Crystal, Space group, Case, experimental value, Functional, Remark, Result
diamond (carbon), -, "(1 1 1) slab, 10.3-Å-thick slab passivated with hydrogen", -, PET-OMat-S (machine-learned potential), -, surface energy γ relative to the bulk crystal and gas-phase H2 -1.006 J/m2
CuAu-ordered In0.5Ga0.5Sb, -, -, -, DFT-LDA, -, "E_mix (ref. InSb and GaSb, both F-43m) 14.02 meV atom⁻¹"
thorium triselenide (ThSe3), "P2_1/m, monoclinic", -, -, mBJ, doubtful, hole effective mass (harmonic mean over directions) 1.658 m_0
ordered Sn0.25Ge0.25Si0.5O2, "Pm, monoclinic", -, -, PBE+D3(BJ), -, hole effective mass (harmonic mean over directions) 1.437 m_0
ordered Sc0.5In0.25Al0.25N, "R-3m, rhombohedral", "(11-20) slab, 7.9-Å-thick slab", -, r2SCAN meta-GGA, -, calculated band gap 1.03 eV
beryllium monoxide (BeO), "P4_2/mnm, tetragonal", "(0 0 1) slab, 8.1-Å-thick slab", BeO (P63mc): electron affinity 1.5 eV, HSEsol, -, EA 1.28 eV
ordered In0.5Ga0.5Te0.5Se0.5, -, freestanding sheet, -, DFT (PBEsol), -, E_f -0.36 eV/atom
NiCuAg, Cmcm, -, -, DFT (PBEsol), -, E_f 0.15 eV/atom
LaSc3N4, Cmmm, "neutral N vacancy (next to 2 La and 4 Sc), 32-atom cell, from the pure elements", -, r2SCAN meta-GGA, doubtful: it includes the strain energy of another functional's geometry, ΔEf 2.70 eV
YSc3InN5, I4mm, -, -, r2SCAN meta-GGA, -, B0 193 GPa
CdSe, P4/nmm, -, CdSe (P63mc): bulk modulus 53 GPa, r²SCAN+D4, -, B0 29 GPa
Al2MnNi, "P4/mmm, tetragonal", "(1 1 0) slab, 7.9-Å-thick slab", -, r2SCAN meta-GGA, -, γ_surf 1.74 J/m2